MoSi$_{2}$ (I4/mmm), free-standing 0.63 nm diameter [001] nanowire, periodic Mo$_{6}$Si$_{12}$ cell of 18 atoms, competing spin-polarized solution, site moments reaching 0.13 μ_B and adding up to 0.5 μ_B per cell / r²SCAN / energy difference E − E$_{NM}$ per 18-atom cell -0.004 eV